First-principles data

The 121Sb Mössbauer spectrum of BiSb$_{2}$As (#160) was studied in r²SCAN+rVV10, where its mean isomer shift against InSb equals -2.65 mm/s.